First-principles data

Formula & Symmetry & Case & Theory & Remark & Result \\
\hline
Al$_{2}$Mg$_{2}$S$_{5}$ & No. 164 & interstitial aluminum (Al$_{\mathrm{i}}$), at the defect's most favorable μ limit & r²SCAN+rVV10 with HSE06 band edges & further charges may be stable & formation energy with Fermi level at valence band top (charge +3) -3.22 eV; formation energy with Fermi level at valence band top (charge +2) -1.65 eV; formation energy with Fermi level at valence band top (charge +1) -0.32 eV \\
HgCu$_{2}$GeSe$_{2}$S$_{2}$ & No. 5 & vacant germanium site (Va$_{\mathrm{Ge}}$), at the defect's most favorable μ limit & r²SCAN with HSE06 band edges & - & formation energy with Fermi level at valence band top (charge +2) 2.40 eV; formation energy with Fermi level at valence band top (charge +1) 2.88 eV; formation energy with Fermi level at valence band top (charge 0) 2.95 eV \\
SrCa(CO3)2 & Pmc21 & interstitial H, in the growth that favours it most & r²SCAN with HSE06 band edges & - & formation energy with Fermi level at valence band top (charge +1) -1.34 eV; formation energy with Fermi level at valence band top (charge -1) 5.32 eV \\
Al$_{2}$CuAgO$_{4}$ & No. 187 & magnesium atom occupying a copper lattice site (Mg$_{\mathrm{Cu}}$), at the defect's most favorable μ limit & r²SCAN with HSE06 band edges & - & formation energy with Fermi level at valence band top (charge +1) 1.51 eV; formation energy with Fermi level at valence band top (charge 0) 3.73 eV \\